Computed values

PET-MAD-S 1.6 (machine-learned potential) run on LiInSSe (I212121), -1.5% uniaxial strain along [100] finished: strain energy = 0.418 meV atom⁻¹, uniaxial stress (tension positive) = -0.367 GPa
HSE06 run on Ir3Ti2Ca (#123) finished: computed Eg = 0.00 eV
HSE06 run on Cu2PdCa (#160) (remark: without LO-TO splitting) finished: maximum zone-center phonon frequency (no LO-TO splitting) = 220 cm^-1
r2SCAN run on MnCo4Ga3 (R-3m), -1.2% biaxial strain in the (0001) plane finished: density of electronic states g(E) within roughly 0.2 eV on either side of the Fermi level = 0.527 states/eV per atom, spin polarization near the Fermi level = 30.29 %, largest local spin magnetic moment μ_spin = 3.316 μ_B, strain energy = 4.271 meV atom⁻¹, direction-averaged in-plane stress σip (positive for tension) = -4.973 GPa